Relaxed structures from a DFT study of the reaction GeH3SiH3(g) → GeH2SiH3* + H* (dissociative adsorption) at the two atoms of one dimer (bare Si and bare Si) on otherwise H-covered Si(001)-2×1

They can include metastable forms, forms that only their symmetry keeps from distorting, and reference structures, such as a clean host or a free molecule. Many lattices were held, and may come from another functional. Learned potentials proposed many of the starting structures, and made any amorphous part.

A slab (1 Ge, 52 H and 113 Si atoms), relaxed in r2SCAN+rVV10 with the first 64 atoms held:
166
Lattice="15.3748 0 0 0 15.3748 0 0 0 27.5" pbc="T T F"
H 1.922 0.789 6
H 5.766 0.789 6
H 9.609 0.789 6
H 13.453 0.789 6
H 1.922 3.055 6
H 5.766 3.055 6
H 9.609 3.055 6
H 13.453 3.055 6
H 1.922 4.633 6
H 5.766 4.633 6
H 9.609 4.633 6
H 13.453 4.633 6
H 1.922 6.899 6
H 5.766 6.899 6
H 9.609 6.899 6
H 13.453 6.899 6
H 1.922 8.476 6
H 5.766 8.476 6
H 9.609 8.476 6
H 13.453 8.476 6
H 1.922 10.742 6
H 5.766 10.742 6
H 9.609 10.742 6
H 13.453 10.742 6
H 1.922 12.32 6
H 5.766 12.32 6
H 9.609 12.32 6
H 13.453 12.32 6
H 1.922 14.586 6
H 5.766 14.586 6
H 9.609 14.586 6
H 13.453 14.586 6
Si 1.922 1.922 6.968
Si 5.766 1.922 6.968
Si 9.609 1.922 6.968
Si 13.453 1.922 6.968
Si 1.922 5.766 6.968
Si 5.766 5.766 6.968
Si 9.609 5.766 6.968
Si 13.453 5.766 6.968
Si 1.922 9.609 6.968
Si 5.766 9.609 6.968
Si 9.609 9.609 6.968
Si 13.453 9.609 6.968
Si 1.922 13.453 6.968
Si 5.766 13.453 6.968
Si 9.609 13.453 6.968
Si 13.453 13.453 6.968
Si 0 1.922 8.327
Si 3.844 1.922 8.327
Si 7.687 1.922 8.327
Si 11.531 1.922 8.327
Si 0 5.766 8.327
Si 3.844 5.766 8.327
Si 7.687 5.766 8.327
Si 11.531 5.766 8.327
Si 0 9.609 8.327
Si 3.844 9.609 8.327
Si 7.687 9.609 8.327
Si 11.531 9.609 8.327
Si 0 13.453 8.327
Si 3.844 13.453 8.327
Si 7.687 13.453 8.327
Si 11.531 13.453 8.327
Si 3.876 0 9.681
Si 7.652 0 9.681
Si 11.564 0 9.681
Si 15.343 0 9.683
Si 3.882 3.845 9.685
Si 7.653 3.844 9.683
Si 11.565 3.843 9.68
Si 15.346 3.844 9.682
Si 3.881 7.687 9.684
Si 7.651 7.688 9.684
Si 11.558 7.687 9.683
Si 15.344 7.687 9.682
Si 3.883 11.53 9.686
Si 7.653 11.531 9.683
Si 11.566 11.532 9.68
Si 15.346 11.531 9.682
Si 9.608 0 10.95
Si 9.612 3.838 10.949
Si 9.611 11.535 10.949
Si 1.922 0 10.955
Si 1.925 3.844 10.955
Si 1.924 7.687 10.954
Si 9.606 7.688 10.958
Si 1.925 11.53 10.954
Si 5.764 -0.001 11.122
Si 13.453 0.001 11.122
Si 13.454 3.841 11.119
Si 5.77 3.852 11.132
Si 5.766 7.688 11.132
Si 13.45 7.687 11.117
Si 5.77 11.522 11.133
Si 13.455 11.533 11.118
Si 1.923 1.922 12.269
Si 9.608 1.92 12.264
Si 1.926 5.766 12.269
Si 9.571 5.761 12.266
Si 1.927 9.609 12.269
Si 9.575 9.615 12.269
Si 1.923 13.452 12.268
Si 9.604 13.455 12.262
Si 5.765 1.921 12.519
Si 13.452 1.923 12.524
Si 5.787 5.773 12.542
Si 13.459 5.767 12.515
Si 5.79 9.603 12.544
Si 13.46 9.608 12.514
Si 5.767 13.451 12.522
Si 13.454 13.453 12.521
Si 11.418 5.731 13.736
Si 11.423 9.642 13.739
Si 11.418 13.457 13.75
Si 0.11 1.921 13.761
Si 3.735 1.922 13.762
Si 7.796 1.923 13.753
Si 11.418 1.923 13.76
Si 0.111 5.765 13.761
Si 3.74 5.768 13.76
Si 7.809 5.842 13.807
Si 7.813 9.532 13.811
Si 0.111 9.609 13.759
Si 3.741 9.606 13.76
Si 7.797 13.445 13.762
Si 0.11 13.452 13.761
Si 3.735 13.451 13.762
Si 10.545 7.688 14.697
Si 0.718 -0.001 14.979
Si 3.126 -0.001 14.978
Si 8.402 0 14.973
Si 10.809 0 14.976
Si 0.72 3.843 14.978
Si 3.127 3.847 14.978
Si 10.783 3.837 14.98
Si 8.373 3.859 14.961
Si 0.718 7.687 14.976
Si 3.126 7.688 14.98
Si 0.719 11.53 14.978
Si 3.127 11.527 14.978
Si 8.385 11.508 14.971
Si 10.793 11.546 14.972
Si 8.239 7.685 15.269
H 11.441 7.535 16.207
H 0.184 -0.001 16.372
H 3.657 0 16.373
H 7.87 0.003 16.368
H 0.184 3.844 16.372
H 3.656 3.844 16.374
H 7.849 3.809 16.359
H 11.343 3.861 16.366
H 0.175 7.686 16.368
H 3.654 7.688 16.376
H 0.181 11.526 16.371
H 3.656 11.53 16.374
H 7.883 11.543 16.378
H 11.356 11.55 16.355
H 11.346 15.37 16.369
H 10.526 9.459 17.487
H 9.337 5.37 17.62
Ge 11.04 8.042 17.695
H 12.449 8.08 18.301
Si 9.523 6.46 18.598
H 8.255 7.128 18.949
H 10.171 5.927 19.825

A slab (1 Ge, 52 H and 113 Si atoms), relaxed in r2SCAN+rVV10 with the first 64 atoms held:
166
Lattice="15.3748 0 0 0 15.3748 0 0 0 27.5" pbc="T T F"
H 1.922 0.789 6
H 5.766 0.789 6
H 9.609 0.789 6
H 13.453 0.789 6
H 1.922 3.055 6
H 5.766 3.055 6
H 9.609 3.055 6
H 13.453 3.055 6
H 1.922 4.633 6
H 5.766 4.633 6
H 9.609 4.633 6
H 13.453 4.633 6
H 1.922 6.899 6
H 5.766 6.899 6
H 9.609 6.899 6
H 13.453 6.899 6
H 1.922 8.476 6
H 5.766 8.476 6
H 9.609 8.476 6
H 13.453 8.476 6
H 1.922 10.742 6
H 5.766 10.742 6
H 9.609 10.742 6
H 13.453 10.742 6
H 1.922 12.32 6
H 5.766 12.32 6
H 9.609 12.32 6
H 13.453 12.32 6
H 1.922 14.586 6
H 5.766 14.586 6
H 9.609 14.586 6
H 13.453 14.586 6
Si 1.922 1.922 6.968
Si 5.766 1.922 6.968
Si 9.609 1.922 6.968
Si 13.453 1.922 6.968
Si 1.922 5.766 6.968
Si 5.766 5.766 6.968
Si 9.609 5.766 6.968
Si 13.453 5.766 6.968
Si 1.922 9.609 6.968
Si 5.766 9.609 6.968
Si 9.609 9.609 6.968
Si 13.453 9.609 6.968
Si 1.922 13.453 6.968
Si 5.766 13.453 6.968
Si 9.609 13.453 6.968
Si 13.453 13.453 6.968
Si 0 1.922 8.327
Si 3.844 1.922 8.327
Si 7.687 1.922 8.327
Si 11.531 1.922 8.327
Si 0 5.766 8.327
Si 3.844 5.766 8.327
Si 7.687 5.766 8.327
Si 11.531 5.766 8.327
Si 0 9.609 8.327
Si 3.844 9.609 8.327
Si 7.687 9.609 8.327
Si 11.531 9.609 8.327
Si 0 13.453 8.327
Si 3.844 13.453 8.327
Si 7.687 13.453 8.327
Si 11.531 13.453 8.327
Si 3.876 0 9.682
Si 7.654 0 9.682
Si 11.563 0 9.681
Si 15.341 -0.001 9.682
Si 3.875 3.844 9.683
Si 7.654 3.844 9.684
Si 11.562 3.844 9.684
Si 15.341 3.844 9.683
Si 3.876 7.686 9.683
Si 7.653 7.687 9.683
Si 11.564 7.686 9.682
Si 15.343 7.687 9.684
Si 3.876 11.531 9.682
Si 7.655 11.532 9.682
Si 11.569 11.532 9.68
Si 15.342 11.531 9.683
Si 9.614 11.538 10.947
Si 9.609 0.001 10.953
Si 1.921 3.844 10.956
Si 9.608 3.847 10.958
Si 1.922 7.685 10.958
Si 9.61 7.687 10.952
Si 1.922 11.529 10.955
Si 1.921 15.373 10.953
Si 5.764 0 11.123
Si 5.764 3.844 11.124
Si 13.451 3.845 11.124
Si 5.763 7.684 11.125
Si 13.452 7.687 11.123
Si 5.764 11.531 11.12
Si 13.454 11.529 11.124
Si 13.452 15.372 11.121
Si 1.92 1.919 12.266
Si 9.608 1.922 12.267
Si 1.923 5.764 12.275
Si 9.605 5.77 12.275
Si 1.923 9.608 12.271
Si 9.62 9.615 12.253
Si 1.922 13.451 12.268
Si 9.61 13.455 12.267
Si 5.763 1.922 12.524
Si 13.45 1.919 12.519
Si 5.762 5.764 12.53
Si 13.449 5.768 12.524
Si 5.765 9.609 12.519
Si 13.453 9.607 12.526
Si 5.764 13.452 12.522
Si 13.452 13.451 12.524
Si 7.808 9.612 13.732
Si 0.105 1.917 13.756
Si 3.73 1.918 13.761
Si 7.796 1.921 13.76
Si 11.421 1.92 13.759
Si 0.105 5.765 13.762
Si 3.733 5.759 13.776
Si 7.793 5.773 13.77
Si 11.418 5.769 13.767
Si 0.11 9.608 13.763
Si 3.737 9.607 13.765
Si 11.419 9.61 13.761
Si 0.109 13.45 13.761
Si 3.734 13.45 13.762
Si 7.797 13.452 13.758
Si 11.421 13.451 13.763
Si 8.404 -0.001 14.977
Si 10.812 0 14.978
Si 0.705 3.838 14.974
Si 3.109 3.833 14.983
Si 8.412 3.843 14.974
Si 10.816 3.842 14.977
Si 0.716 7.686 14.982
Si 3.123 7.687 14.983
Si 8.391 7.705 14.985
Si 10.802 7.692 14.985
Si 0.719 11.53 14.981
Si 3.128 11.529 14.982
Si 8.402 11.526 14.97
Si 10.808 11.53 14.98
Si 0.716 15.373 14.978
Si 3.123 15.372 14.979
H 0.181 -0.001 16.372
H 3.656 0 16.373
H 11.345 0.001 16.373
H 0.171 3.834 16.368
H 3.615 3.81 16.386
H 7.901 3.824 16.375
H 11.343 3.838 16.374
H 0.185 7.687 16.377
H 3.651 7.696 16.38
H 11.337 7.705 16.379
H 0.184 11.531 16.374
H 3.664 11.53 16.375
H 7.863 11.523 16.362
H 11.337 11.528 16.376
H 7.87 15.37 16.371
H 5.584 5.363 16.487
H 6.337 9.095 16.967
Ge 7.323 7.925 17.108
Si 6.095 5.997 17.728
H 8.323 8.325 18.198
H 6.956 5.027 18.447
H 4.943 6.359 18.592

A slab (1 Ge, 52 H and 113 Si atoms), relaxed in r2SCAN+rVV10 with the first 64 atoms held:
166
Lattice="15.3748 0 0 0 15.3748 0 0 0 27.5" pbc="T T F"
H 1.922 0.789 6
H 5.766 0.789 6
H 9.609 0.789 6
H 13.453 0.789 6
H 1.922 3.055 6
H 5.766 3.055 6
H 9.609 3.055 6
H 13.453 3.055 6
H 1.922 4.633 6
H 5.766 4.633 6
H 9.609 4.633 6
H 13.453 4.633 6
H 1.922 6.899 6
H 5.766 6.899 6
H 9.609 6.899 6
H 13.453 6.899 6
H 1.922 8.476 6
H 5.766 8.476 6
H 9.609 8.476 6
H 13.453 8.476 6
H 1.922 10.742 6
H 5.766 10.742 6
H 9.609 10.742 6
H 13.453 10.742 6
H 1.922 12.32 6
H 5.766 12.32 6
H 9.609 12.32 6
H 13.453 12.32 6
H 1.922 14.586 6
H 5.766 14.586 6
H 9.609 14.586 6
H 13.453 14.586 6
Si 1.922 1.922 6.968
Si 5.766 1.922 6.968
Si 9.609 1.922 6.968
Si 13.453 1.922 6.968
Si 1.922 5.766 6.968
Si 5.766 5.766 6.968
Si 9.609 5.766 6.968
Si 13.453 5.766 6.968
Si 1.922 9.609 6.968
Si 5.766 9.609 6.968
Si 9.609 9.609 6.968
Si 13.453 9.609 6.968
Si 1.922 13.453 6.968
Si 5.766 13.453 6.968
Si 9.609 13.453 6.968
Si 13.453 13.453 6.968
Si 0 1.922 8.327
Si 3.844 1.922 8.327
Si 7.687 1.922 8.327
Si 11.531 1.922 8.327
Si 0 5.766 8.327
Si 3.844 5.766 8.327
Si 7.687 5.766 8.327
Si 11.531 5.766 8.327
Si 0 9.609 8.327
Si 3.844 9.609 8.327
Si 7.687 9.609 8.327
Si 11.531 9.609 8.327
Si 0 13.453 8.327
Si 3.844 13.453 8.327
Si 7.687 13.453 8.327
Si 11.531 13.453 8.327
Si 3.878 0 9.684
Si 7.656 0 9.683
Si 11.564 0 9.682
Si 15.342 0.001 9.68
Si 3.875 3.844 9.683
Si 7.654 3.842 9.679
Si 11.569 3.841 9.678
Si 15.339 3.845 9.685
Si 3.876 7.688 9.683
Si 7.661 7.688 9.684
Si 11.568 7.688 9.682
Si 15.341 7.688 9.684
Si 3.875 11.53 9.684
Si 7.652 11.532 9.68
Si 11.562 11.531 9.683
Si 15.336 11.53 9.685
Si 9.611 3.832 10.94
Si 1.921 0.001 10.953
Si 9.61 -0.001 10.956
Si 1.921 3.845 10.955
Si 1.923 7.689 10.956
Si 9.615 7.688 10.956
Si 1.919 11.531 10.955
Si 9.603 11.533 10.951
Si 5.768 0 11.125
Si 13.454 0.002 11.119
Si 5.767 3.842 11.121
Si 13.45 3.85 11.129
Si 5.769 7.69 11.12
Si 13.456 7.687 11.126
Si 5.766 11.531 11.125
Si 13.447 11.524 11.13
Si 9.656 5.752 12.249
Si 1.922 1.923 12.269
Si 9.614 1.921 12.267
Si 1.922 5.767 12.271
Si 1.92 9.611 12.272
Si 9.642 9.611 12.272
Si 1.918 13.455 12.266
Si 9.612 13.452 12.267
Si 5.769 1.923 12.527
Si 13.453 1.922 12.52
Si 5.769 5.77 12.518
Si 13.436 5.771 12.535
Si 5.766 9.607 12.529
Si 13.431 9.602 12.534
Si 5.768 13.451 12.528
Si 13.45 13.455 12.516
Si 7.821 5.735 13.721
Si 0.109 1.925 13.761
Si 3.735 1.924 13.761
Si 7.803 1.924 13.763
Si 11.425 1.928 13.761
Si 0.103 5.768 13.757
Si 3.739 5.766 13.765
Si 11.414 5.841 13.794
Si 11.412 9.53 13.801
Si 0.097 9.609 13.755
Si 3.733 9.618 13.772
Si 7.805 9.631 13.764
Si 11.425 13.448 13.759
Si 0.103 13.458 13.755
Si 3.731 13.459 13.757
Si 7.803 13.451 13.765
Si 8.723 7.674 14.689
Si 0.715 0.002 14.977
Si 3.122 0.003 14.979
Si 8.413 0 14.98
Si 10.82 0 14.975
Si 0.716 3.849 14.978
Si 3.124 3.845 14.98
Si 8.443 3.843 14.972
Si 10.849 3.869 14.965
Si 0.705 7.69 14.975
Si 3.109 7.69 14.971
Si 0.7 11.533 14.971
Si 3.103 11.545 14.976
Si 8.452 11.538 14.982
Si 10.857 11.507 14.965
Si 11.022 7.682 15.266
H 0.183 0 16.372
H 3.658 -0.001 16.373
H 7.879 0 16.374
H 11.351 -0.001 16.37
H 0.187 3.846 16.374
H 3.66 3.847 16.375
H 11.357 3.845 16.369
H 7.888 3.878 16.36
H 5.982 6.313 16.367
H 0.185 7.689 16.374
H 3.622 7.686 16.376
H 8.069 7.651 16.36
H 5.55 10.009 16.441
H 0.174 11.536 16.368
H 7.916 11.529 16.377
H 11.365 11.536 16.369
H 3.609 11.57 16.38
Ge 6.788 7.257 17.251
Si 5.799 9.347 17.74
H 7.437 6.491 18.399
H 4.536 9.14 18.484
H 6.759 10.128 18.553

A slab (1 Ge, 52 H and 113 Si atoms), relaxed in r2SCAN+rVV10 with the first 64 atoms held:
166
Lattice="15.3748 0 0 0 15.3748 0 0 0 27.5" pbc="T T F"
H 1.922 0.789 6
H 5.766 0.789 6
H 9.609 0.789 6
H 13.453 0.789 6
H 1.922 3.055 6
H 5.766 3.055 6
H 9.609 3.055 6
H 13.453 3.055 6
H 1.922 4.633 6
H 5.766 4.633 6
H 9.609 4.633 6
H 13.453 4.633 6
H 1.922 6.899 6
H 5.766 6.899 6
H 9.609 6.899 6
H 13.453 6.899 6
H 1.922 8.476 6
H 5.766 8.476 6
H 9.609 8.476 6
H 13.453 8.476 6
H 1.922 10.742 6
H 5.766 10.742 6
H 9.609 10.742 6
H 13.453 10.742 6
H 1.922 12.32 6
H 5.766 12.32 6
H 9.609 12.32 6
H 13.453 12.32 6
H 1.922 14.586 6
H 5.766 14.586 6
H 9.609 14.586 6
H 13.453 14.586 6
Si 1.922 1.922 6.968
Si 5.766 1.922 6.968
Si 9.609 1.922 6.968
Si 13.453 1.922 6.968
Si 1.922 5.766 6.968
Si 5.766 5.766 6.968
Si 9.609 5.766 6.968
Si 13.453 5.766 6.968
Si 1.922 9.609 6.968
Si 5.766 9.609 6.968
Si 9.609 9.609 6.968
Si 13.453 9.609 6.968
Si 1.922 13.453 6.968
Si 5.766 13.453 6.968
Si 9.609 13.453 6.968
Si 13.453 13.453 6.968
Si 0 1.922 8.327
Si 3.844 1.922 8.327
Si 7.687 1.922 8.327
Si 11.531 1.922 8.327
Si 0 5.766 8.327
Si 3.844 5.766 8.327
Si 7.687 5.766 8.327
Si 11.531 5.766 8.327
Si 0 9.609 8.327
Si 3.844 9.609 8.327
Si 7.687 9.609 8.327
Si 11.531 9.609 8.327
Si 0 13.453 8.327
Si 3.844 13.453 8.327
Si 7.687 13.453 8.327
Si 11.531 13.453 8.327
Si 3.878 0 9.684
Si 7.657 0 9.683
Si 11.564 0 9.682
Si 15.342 0 9.68
Si 3.875 3.844 9.684
Si 7.652 3.843 9.68
Si 11.561 3.844 9.684
Si 15.336 3.845 9.685
Si 3.876 7.686 9.683
Si 7.661 7.687 9.684
Si 11.569 7.686 9.682
Si 15.341 7.687 9.684
Si 3.875 11.531 9.682
Si 7.654 11.533 9.678
Si 11.57 11.534 9.678
Si 15.339 11.53 9.685
Si 9.612 11.545 10.938
Si 9.61 0.002 10.956
Si 1.919 3.843 10.954
Si 9.603 3.844 10.952
Si 1.923 7.685 10.956
Si 9.615 7.687 10.956
Si 1.921 11.53 10.955
Si 1.922 15.373 10.953
Si 5.768 0 11.125
Si 13.454 -0.001 11.119
Si 5.766 3.843 11.124
Si 13.447 3.851 11.13
Si 5.769 7.684 11.119
Si 13.455 7.688 11.126
Si 5.766 11.533 11.12
Si 13.451 11.525 11.13
Si 9.659 9.626 12.245
Si 1.919 1.919 12.266
Si 9.612 1.924 12.267
Si 1.919 5.763 12.272
Si 9.64 5.765 12.274
Si 1.923 9.607 12.269
Si 1.922 13.451 12.269
Si 9.614 13.455 12.267
Si 5.769 1.923 12.528
Si 13.45 1.92 12.517
Si 5.765 5.767 12.527
Si 13.43 5.774 12.536
Si 5.769 9.605 12.515
Si 13.436 9.604 12.535
Si 5.77 13.452 12.527
Si 13.453 13.453 12.521
Si 7.823 9.643 13.713
Si 0.104 1.917 13.756
Si 3.732 1.916 13.759
Si 7.804 1.925 13.765
Si 11.425 1.928 13.759
Si 7.802 5.744 13.765
Si 0.098 5.766 13.755
Si 3.734 5.756 13.77
Si 11.41 5.846 13.802
Si 11.414 9.535 13.793
Si 0.105 9.607 13.756
Si 3.74 9.609 13.762
Si 0.109 13.45 13.761
Si 11.426 13.448 13.761
Si 3.736 13.451 13.762
Si 7.804 13.452 13.764
Si 8.721 7.705 14.68
Si 8.414 0.001 14.981
Si 10.821 0.001 14.975
Si 0.701 3.842 14.971
Si 3.104 3.831 14.977
Si 8.451 3.838 14.984
Si 10.856 3.869 14.967
Si 0.711 7.685 14.974
Si 3.112 7.686 14.967
Si 0.717 11.525 14.978
Si 3.125 11.529 14.979
Si 8.444 11.531 14.971
Si 10.85 11.506 14.965
Si 0.716 15.373 14.978
Si 3.123 15.372 14.979
Si 11.015 7.695 15.266
H 5.967 9.079 16.285
H 0.184 -0.001 16.373
H 3.658 0.001 16.373
H 7.88 0 16.375
H 11.352 0.002 16.371
H 0.174 3.838 16.368
H 3.611 3.809 16.381
H 7.915 3.845 16.378
H 11.365 3.839 16.371
H 5.564 5.383 16.414
H 0.194 7.685 16.374
H 3.624 7.692 16.373
H 8.074 7.765 16.355
H 0.189 11.526 16.374
H 3.662 11.525 16.374
H 7.886 11.49 16.358
H 11.358 11.531 16.369
Ge 6.764 8.159 17.202
Si 5.801 6.06 17.708
H 4.533 6.252 18.448
H 7.375 8.95 18.356
H 6.77 5.3 18.529

A slab (1 Ge, 52 H and 113 Si atoms), relaxed in r2SCAN+rVV10 with the first 64 atoms held:
166
Lattice="15.3748 0 0 0 15.3748 0 0 0 27.5" pbc="T T F"
H 1.922 0.789 6
H 5.766 0.789 6
H 9.609 0.789 6
H 13.453 0.789 6
H 1.922 3.055 6
H 5.766 3.055 6
H 9.609 3.055 6
H 13.453 3.055 6
H 1.922 4.633 6
H 5.766 4.633 6
H 9.609 4.633 6
H 13.453 4.633 6
H 1.922 6.899 6
H 5.766 6.899 6
H 9.609 6.899 6
H 13.453 6.899 6
H 1.922 8.476 6
H 5.766 8.476 6
H 9.609 8.476 6
H 13.453 8.476 6
H 1.922 10.742 6
H 5.766 10.742 6
H 9.609 10.742 6
H 13.453 10.742 6
H 1.922 12.32 6
H 5.766 12.32 6
H 9.609 12.32 6
H 13.453 12.32 6
H 1.922 14.586 6
H 5.766 14.586 6
H 9.609 14.586 6
H 13.453 14.586 6
Si 1.922 1.922 6.968
Si 5.766 1.922 6.968
Si 9.609 1.922 6.968
Si 13.453 1.922 6.968
Si 1.922 5.766 6.968
Si 5.766 5.766 6.968
Si 9.609 5.766 6.968
Si 13.453 5.766 6.968
Si 1.922 9.609 6.968
Si 5.766 9.609 6.968
Si 9.609 9.609 6.968
Si 13.453 9.609 6.968
Si 1.922 13.453 6.968
Si 5.766 13.453 6.968
Si 9.609 13.453 6.968
Si 13.453 13.453 6.968
Si 0 1.922 8.327
Si 3.844 1.922 8.327
Si 7.687 1.922 8.327
Si 11.531 1.922 8.327
Si 0 5.766 8.327
Si 3.844 5.766 8.327
Si 7.687 5.766 8.327
Si 11.531 5.766 8.327
Si 0 9.609 8.327
Si 3.844 9.609 8.327
Si 7.687 9.609 8.327
Si 11.531 9.609 8.327
Si 0 13.453 8.327
Si 3.844 13.453 8.327
Si 7.687 13.453 8.327
Si 11.531 13.453 8.327
Si 3.878 0 9.684
Si 7.658 0 9.684
Si 11.565 0 9.683
Si 15.342 0 9.682
Si 3.873 3.843 9.682
Si 7.653 3.842 9.678
Si 11.566 3.843 9.682
Si 15.336 3.845 9.686
Si 3.874 7.687 9.682
Si 7.661 7.687 9.682
Si 11.569 7.687 9.683
Si 15.338 7.687 9.684
Si 3.873 11.531 9.682
Si 7.653 11.532 9.679
Si 11.566 11.532 9.682
Si 15.336 11.53 9.686
Si 9.607 3.836 10.945
Si 9.607 11.537 10.946
Si 1.922 0 10.955
Si 9.611 -0.001 10.958
Si 1.919 3.844 10.954
Si 1.92 7.688 10.954
Si 9.614 7.687 10.956
Si 1.919 11.531 10.955
Si 5.769 0 11.124
Si 13.454 0 11.124
Si 5.765 3.84 11.118
Si 13.448 3.851 11.134
Si 5.768 7.687 11.115
Si 13.454 7.687 11.131
Si 5.765 11.533 11.119
Si 13.448 11.522 11.134
Si 1.922 1.922 12.269
Si 9.613 1.922 12.269
Si 1.917 5.765 12.268
Si 9.649 5.757 12.26
Si 1.918 9.609 12.269
Si 9.647 9.616 12.261
Si 1.922 13.452 12.269
Si 9.614 13.45 12.269
Si 5.769 1.923 12.525
Si 13.452 1.922 12.524
Si 5.762 5.767 12.513
Si 13.431 5.772 12.543
Si 5.762 9.607 12.514
Si 13.431 9.602 12.543
Si 5.768 13.451 12.525
Si 13.452 13.452 12.524
Si 7.804 5.73 13.731
Si 7.803 9.64 13.734
Si 0.11 1.922 13.763
Si 3.736 1.921 13.761
Si 7.801 1.923 13.764
Si 11.424 1.929 13.766
Si 0.103 5.768 13.762
Si 3.735 5.762 13.757
Si 11.407 5.844 13.805
Si 11.406 9.529 13.805
Si 0.103 9.606 13.762
Si 3.735 9.611 13.759
Si 7.801 13.45 13.763
Si 11.423 13.444 13.766
Si 0.11 13.452 13.763
Si 3.736 13.453 13.76
Si 8.692 7.684 14.679
Si 0.72 0 14.98
Si 3.127 0 14.979
Si 10.818 -0.001 14.977
Si 0.718 3.846 14.979
Si 3.126 3.843 14.977
Si 8.436 3.84 14.98
Si 10.843 3.87 14.971
Si 0.719 7.687 14.98
Si 3.125 7.686 14.967
Si 0.718 11.528 14.979
Si 3.125 11.532 14.978
Si 8.434 11.533 14.98
Si 10.842 11.503 14.972
Si 8.411 15.373 14.98
Si 10.987 7.686 15.27
H 7.664 7.637 16.164
H 0.19 -0.001 16.375
H 3.663 0 16.373
H 11.346 0 16.374
H 0.191 3.843 16.376
H 3.664 3.847 16.371
H 11.348 3.846 16.377
H 7.879 3.87 16.367
H 0.206 7.686 16.382
H 3.661 7.685 16.362
H 0.191 11.531 16.376
H 3.662 11.53 16.372
H 7.875 11.508 16.366
H 11.348 11.529 16.378
H 7.875 15.373 16.374
Ge 7.983 7.809 17.73
H 8.81 9.084 17.805
H 8.831 6.588 18.056
H 5.118 9.091 18.258
H 5.107 6.662 18.46
Si 5.846 7.907 18.763
H 6.07 8.026 20.225
